- Hf3GeN [Cmcm]: r²SCAN density ρ 12.82 g/cm^3, formation energy with respect to competing phases -19 meV per atom, E_coh per atom 6.77 eV/atom, DOS(EF) 0.40 per eV per atom
- MgBe3TeSe3 [#186]: r2SCAN+rVV10 density ρ 4.20 g/cm^3, E_coh per atom 3.92 eV/atom
- CaMgAsI [#164]: r2SCAN+rVV10 density ρ 3.79 g/cm^3, formation energy with respect to competing phases 5 meV per atom, E_coh per atom 3.53 eV/atom
- SnV2O6 [#162]: r²SCAN density ρ 5.62 g/cm^3, formation energy with respect to competing phases 52 meV per atom, E_coh per atom 5.62 eV/atom, DOS(EF) 0.05 per eV per atom
- Ra2Pa2O7 [#74]: r²SCAN density ρ 8.40 g/cm^3, formation energy with respect to competing phases -183 meV per atom, E_coh per atom 6.86 eV/atom
- Zr2TeO7 [#14]: r²SCAN density ρ 5.61 g/cm^3, formation energy with respect to competing phases 71 meV per atom, E_coh per atom 5.92 eV/atom
- KZr2O2N [#164]: GGA-PBEsol density ρ 5.61 g/cm^3, formation energy with respect to competing phases 33 meV per atom, DOS(EF) 0.24 per eV per atom
- Sc2AsS [#141]: r²SCAN density ρ 4.27 g/cm^3, formation energy with respect to competing phases 0 meV per atom, E_coh per atom 5.35 eV/atom, DOS(EF) 0.38 per eV per atom
- ordered Cd0.5Zn0.5S [#31]: r2SCAN+rVV10 density ρ 4.57 g/cm^3, formation energy with respect to competing phases 19 meV per atom, E_coh per atom 3.14 eV/atom
- NbB [#63]: r²SCAN density ρ 7.46 g/cm^3, E_coh per atom 7.08 eV/atom, DOS(EF) 0.22 per eV per atom [measured: NbB (orthorhombic, Cmcm): density = 7.6 g/cm³ (theoretical density)]
- Rb2AgVTe2Se2 [#43]: r2SCAN+rVV10 density ρ 4.60 g/cm^3, formation energy with respect to competing phases 73 meV per atom, E_coh per atom 3.36 eV/atom
- Ag2W2O7 [#2]: r²SCAN density ρ 7.68 g/cm^3, formation energy with respect to competing phases -7 meV per atom, E_coh per atom 5.52 eV/atom
- Ba2HgSe2 [#129]: r2SCAN+rVV10 density ρ 6.22 g/cm^3, formation energy with respect to competing phases 73 meV per atom, E_coh per atom 3.96 eV/atom
- SrCa3Mn8O16 [#1]: r2SCAN+U density ρ 4.86 g/cm^3, formation energy with respect to competing phases 35 meV per atom
- LiNi4CrO6 [#12]: r2SCAN+U+rVV10 density ρ 6.05 g/cm^3, formation energy with respect to competing phases 16 meV per atom
- SiH2S [#38]: r2SCAN+rVV10 density ρ 1.65 g/cm^3, formation energy with respect to competing phases 11 meV per atom, E_coh per atom 3.43 eV/atom